Simulation summary

PBEsol ΔSCF on r2SCAN+rVV10 geometries predicts that an F atom (bonded to Mo; F-Mo 1.83 Å) of intact adsorbed MoF6 on fluorinated m-HfO2(001) with 7.6 bridging F/nm² (0.95 nm⁻² coverage) (remark: not checked against measurements; one of several forms of this termination; the surface is metastable, as it has a lower form; partly dissociated, with a bond stretched by over 18%; at best metastable, as a reacted form is lower; less sure, as electrons probably drifted into a level that the hole pulls down) has a core-level F 1s binding-energy shift (relative to F bonded to Mo in gaseous MoF6) of -2.09 eV.

r2SCAN ΔSCF on r2SCAN+rVV10 geometries gives an F atom (in F4Mo; bonded to Mo; F-Mo 1.83 Å; one of 2 alike) of reacted MoF6 (split into F3Mo (on N) and 3 × F (on Si)) on bare β-Si3N4(0001) (coverage 0.67 per nm²) (remark: not checked against measurements; the surface is metastable, as it has a lower form; other products may be lower; less sure, as electrons probably drifted into a level that the hole pulls down) a core-level F 1s binding-energy shift (relative to F bonded to Mo in gaseous MoF6) of -1.92 eV and a final-state (screening) part of the F 1s shift (relative to F bonded to Mo in gaseous MoF6) of -1.75 eV.